monoclinic Y₂VO₅ [C2/c], N incorporated on the O sublattice (site 2 of 5), on 1 of 20 sublattice sites; r2SCAN meta-GGA; substitution energy: 2.65 eV